Q: What does DFT (PBEsol) give for Al2PAs (space group R3m)?
A: The mean electron effective mass is 0.32 m_e.